Computed values

| Formula | Symmetry | Case | Theory | Remark | Surface energy γ [J/m²] |
|---|---|---|---|---|---|
| BaAu₂ (110) | I4₁/amd | 9.4 Å thick film | HSE12 | doubtful: it includes the strain energy of another functional's geometry | 0.5 |
| Fe₂Co (101̄0) | P3̄m1 | 3.4 Å thick film | r2SCAN meta-GGA | doubtful | 2.8 |